r2SCAN meta-GGA predicts that orthorhombic Ba1 Hf1 Se3 [#62] (elements: metals) has an energy of the cheapest swap of two unlike atoms of 3.63 eV.